Calculated properties

cubic perovskite CsCaF3 was studied in PET-OMat-S (machine-learned potential), where its lowest zone-center optical phonon frequency (negative if imaginary) equals 86.18 cm^-1.

Within PBEsol, cubic Si5Ge3 (P-43m) is found to have a lowest zone-center optical phonon frequency (negative if imaginary) of 92.71 cm^-1.

orthorhombic CsAuTe (Pmma) ((001) biaxial strain, ε = -1.2%) was studied in PBEsol, where its lowest zone-center optical phonon frequency (negative if imaginary) equals 37.21 cm^-1.

cubic K2MgZrO4 (F-43m) was studied in MACE-MPA-0 (machine-learned potential), where its lowest zone-center optical phonon frequency (negative if imaginary) equals -161.1 cm^-1.

cubic Li3SbO4 (P-43m) was studied in MACE-MPA-0+D3(BJ) (machine-learned potential), where its lowest zone-center optical phonon frequency (negative if imaginary) equals -133.3 cm^-1.

Na2Li2SeTe (P4mm) was studied in PET-OMat-S (machine-learned potential), where its lowest zone-center optical phonon frequency (negative if imaginary) equals 83.09 cm^-1.

tetragonal K2PdCl4 (P4/mmm) was studied in PET-OMAD-S+D3(BJ) (machine-learned potential), where its lowest zone-center optical phonon frequency (negative if imaginary) equals 91.10 cm^-1.

Within PET-OMat-S (machine-learned potential), 3R-CaSi2 (R-3m) (-1.2% biaxial strain in the (0001) plane) is found to have a lowest zone-center optical phonon frequency (negative if imaginary) of 155.7 cm^-1.

Within PBE, Cu5ZnP2BiAs (Amm2) is found to have a lowest zone-center optical phonon frequency (negative if imaginary) of -84.14 cm^-1.

Within PET-MAD-S 1.6 (machine-learned potential), monoclinic NbMo3As4 (Pm) is found to have a lowest zone-center optical phonon frequency (negative if imaginary) of 111.9 cm^-1.

Within GFN1-xTB (tight binding), orthorhombic NiSi (Pmmn) (under 4 GPa) (remark: doubtful: it relaxed to a cell whose proportions differ from the given one's by over 8%) is found to have a lowest zone-center optical phonon frequency (negative if imaginary) of 42.41 cm^-1.

Within PET-OMAD-S (machine-learned potential), rhombohedral Mg3Zn4S2Se5 (R3m) is found to have a lowest zone-center optical phonon frequency (negative if imaginary) of 27.03 cm^-1.

cubic KNaTiF6 (F-43m) was studied in PBE, where its lowest zone-center optical phonon frequency (negative if imaginary) equals 17.81 cm^-1 and its average high-frequency dielectric constant equals 2.058.

A sheet of MoS2 was studied in MACE-MPA-0 (machine-learned potential), where its lowest zone-center optical phonon frequency (negative if imaginary) equals 253.9 cm^-1.

Zr2Si3Ge5 (R3m) was studied in PET-MAD-S 1.6 (machine-learned potential), where its lowest zone-center optical phonon frequency (negative if imaginary) equals -56.86 cm^-1.

cubic AgInSn (F-43m) was studied in PBE, where its lowest zone-center optical phonon frequency (negative if imaginary) equals 62.76 cm^-1.